Calculated properties

Formula & Space group & Functional & Spectral reflectance R(λ) at 450 nm [%] & Spectral reflectance R(λ) at 550 nm [%] & Spectral reflectance R(λ) at 633 nm [%] & Spectral reflectance R(λ) at 650 nm [%] \\
\hline
Ba2Au6ZnGa & R-3m & r2SCAN & 58 & 55 & 57 & 58 \\
HfNi2Pt & P4/mmm & r2SCAN & 61 & 61 & 59 & 59 \\
Mg3Au4Zn7 & C2/m & r2SCAN & 69 & 70 & 73 & 73 \\
alpha-hafnium diantimonide & - & r2SCAN & 51 & 51 & 53 & 53 \\
V5Ni4P4 & I4/m & r2SCAN & 49 & 51 & 54 & 55 \\
ZrRhZn & Cmcm & r2SCAN & 45 & 44 & 49 & 51 \\
Mg2ZnIn8 & P4/mmm & r2SCAN & 89 & 88 & 88 & 88 \\
Sc5RuPt4 & P4/mmm & r2SCAN & 30 & 49 & 64 & 66 \\
PdAsS & Pmn21 & r2SCAN & 47 & 45 & 40 & 41 \\
Cu2ZnAsS4 & I-42m & r2SCAN & 30 & 28 & 30 & 29 \\
CaZn4Ga3 & P4/mmm & r2SCAN & 57 & 47 & 49 & 51 \\
Ti2Rh2In & P4/mbm & r2SCAN & 53 & 59 & 58 & 58 \\